{"formula": "Al₄PAsSb₂", "sg": "Amm2", "case": "neutral aluminum antisite on the antimony site (Al_Sb), supercell size: 48 atoms", "xc": "r2SCAN", "total spin moment m_s of the cell [μB]": 2, "maximum site-projected spin moment [μB]": 0.164}
{"formula": "CsRbAg₂ZrTe₄", "sg": "P2", "case": "bismuth-on-tellurium substitution (Bi_Te) (site 1 of 2), substitution level 1/16", "xc": "r2SCAN+rVV10", "total spin moment m_s of the cell [μB]": 1, "maximum site-projected spin moment [μB]": 0.318}
{"formula": "Cu3VS3Se", "sg": "R3m", "case": "Br substituting for S, 1 in 12", "xc": "r2SCAN+rVV10", "total spin moment m_s of the cell [μB]": 1, "maximum site-projected spin moment [μB]": 0.991}
{"formula": "SrCa2TeO6", "sg": "R-3", "case": "neutral Sr vacancy, 40-atom cell", "xc": "r2SCAN", "total spin moment m_s of the cell [μB]": 2, "maximum site-projected spin moment [μB]": 0.298}